We ran r2SCAN meta-GGA on O_i in a-InGaZnO4 (quench rate 3 K/ps) (at a site where it rests at charge 0 as a peroxide ion, with O bonded to Ga at 2.04 Å, Zn at 2.13 Å, In at 2.27 Å, and O bonded to In at 2.16 Å, In at 2.20 Å) (remark: a learned potential made the glass; not checked against measurements, and a related check on crystals missed; a single hole may be bound too weakly; one site in one model) and found that its transition level ε(-/2-) measured down from the CBM is 0.85 eV and its transition level ε(-/2-) measured from the VBM is 0.50 eV.